Simulation summary

When Bi$_{3}$In$_{5}$Se$_{12}$ (Ia$\bar{3}$d, cubic) is calculated with r2SCAN+rVV10, the E$_{form}$ is -0.50 eV/atom.
We ran r²SCAN on CoAl$_{4}$ (Imma, orthorhombic) and found that its E$_{form}$ is -0.26 eV/atom. In the lab, CoAl4 (phase not stated) shows a formation enthalpy of -38.5 kcal/mol (298 K).
We ran r²SCAN on Ta$_{2}$Pd$_{5}$Pt$_{5}$ (C2/m, monoclinic) and found that its E$_{form}$ is -0.54 eV/atom.
We ran HSEsol on HfSe$_{2}$S (P2$_{1}$/m, monoclinic) and found that its E$_{form}$ is -1.28 eV/atom.
When V$_{2}$O$_{5}$ (Pnma, orthorhombic) is calculated with r2SCAN+rVV10, the E$_{form}$ is -2.50 eV/atom. Experimentally, V2O5 (Pmmn) has a formation enthalpy of -1600 kJ/mol, or -2.37 eV/atom (298 K).
We ran r²SCAN on Ti$_{2}$MoHg (Fm$\bar{3}$m, cubic) and found that its E$_{form}$ is -0.06 eV/atom.
When P$_{4}$S$_{6}$ (P2$_{1}$/m, monoclinic) is calculated with r2SCAN+rVV10, the E$_{form}$ is -0.16 eV/atom. Experimentally, P2S3 (phase not stated) has a formation enthalpy of -19.2 kcal/mol (298 K).
When Rh$_{3}$InSnSe$_{2}$ (R$\bar{3}$m, rhombohedral) is calculated with r²SCAN, the E$_{form}$ is -0.49 eV/atom.
When TlAgCd$_{2}$Se$_{4}$ (Cm, monoclinic) is calculated with r²SCAN, the E$_{form}$ is -0.49 eV/atom.
When ordered PbTe$_{0.5}$Se$_{0.5}$ (R$\bar{3}$m, rhombohedral) is calculated with r2SCAN+rVV10, the E$_{form}$ is -0.57 eV/atom.
We ran r2SCAN+rVV10 on MgCd4Te5 (R3m) and found that its E$_{form}$ is -0.62 eV/atom.
When Sc$_{12}$Co$_{6}$Te (Im$\bar{3}$, cubic) is calculated with r²SCAN, the E$_{form}$ is -0.28 eV/atom.
When Ni$_{2}$Si (P$\bar{6}$2m, hexagonal) is calculated with r²SCAN, the E$_{form}$ is -0.52 eV/atom. When Ni2Si (Pnma) is measured, the formation enthalpy is -33.6 kcal/mol (298 K).
We ran r2SCAN+rVV10 on Ag$_{16}$Hg$_{8}$CoSn$_{7}$Se$_{8}$S$_{24}$ (Cm, monoclinic) and found that its E$_{form}$ is -0.26 eV/atom.
We ran r²SCAN on Pt2Ag (P-3m1) and found that its E$_{form}$ is -0.02 eV/atom.
We ran r2SCAN+U on MnRh$_{2}$O$_{4}$ (Fd$\bar{3}$m, cubic) and found that its E$_{form}$ is -1.33 eV/atom.
We ran r2SCAN+rVV10 on Sr$_{4}$Bi$_{3}$ (I$\bar{4}$3d, cubic) and found that its E$_{form}$ is -1.10 eV/atom.
When Y$_{2}$Ga$_{3}$Si (Pmm2, orthorhombic) is calculated with r²SCAN, the E$_{form}$ is -0.76 eV/atom.
When RhInSb (Cmce, orthorhombic) is calculated with r2SCAN+rVV10, the E$_{form}$ is -0.40 eV/atom.
When GdHg2Sn (P4/mmm) is calculated with r²SCAN, the E$_{form}$ is -0.44 eV/atom.
We ran r2SCAN+rVV10 on CuAlTeS (Cc, monoclinic) and found that its E$_{form}$ is -0.64 eV/atom.
We ran r2SCAN+D4 on 1T'-TaTe$_{2}$ and found that its E$_{form}$ is -0.43 eV/atom.
When Sc$_{11}$Ni$_{4}$Cu$_{9}$ (Cmmm, orthorhombic) is calculated with r2SCAN+rVV10, the E$_{form}$ is -0.28 eV/atom.
When Ca$_{7}$PbSn$_{4}$Se$_{16}$ (C2/m, monoclinic) is calculated with HSEsol, the E$_{form}$ is -1.29 eV/atom.
When ZrNbSb (I4/mmm, tetragonal) is calculated with PBEsol, the E$_{form}$ is -0.58 eV/atom.
We ran r²SCAN on Sc2CuSi2 (P4/mbm) and found that its E$_{form}$ is -0.69 eV/atom.
We ran r2SCAN+U on Mg$_{7}$Ge(CO$_{3}$)$_{8}$ (R$\bar{3}$, rhombohedral) (no spin) and found that its E$_{form}$ is -2.16 eV/atom.
When Sr$_{7}$Cu$_{16}$CoO$_{24}$ (P1, triclinic) is calculated with r2SCAN+U, the E$_{form}$ is -1.48 eV/atom.
We ran r²SCAN on MgZn$_{2}$Se$_{3}$ (Cc, monoclinic) and found that its E$_{form}$ is -1.05 eV/atom.
When alpha-NaFeO2-type SrHfN$_{2}$ is calculated with r2SCANh, the E$_{form}$ is -1.60 eV/atom.
We ran r2SCAN+rVV10 on Lu$_{3}$Pd$_{4}$ (R$\bar{3}$, rhombohedral) and found that its E$_{form}$ is -0.97 eV/atom.
We ran r²SCAN on Cu$_{4}$Hg$_{8}$AuGa$_{3}$S$_{16}$ (I$\bar{4}$, tetragonal) and found that its E$_{form}$ is -0.36 eV/atom.